Simulation summary

Li₂Mg₃ZrO₆ in C2/m; HSE06; calculated Eg (with SOC): 6.33 eV; decomposition energy ΔEd (compound minus competing phases): 36 meV atom⁻¹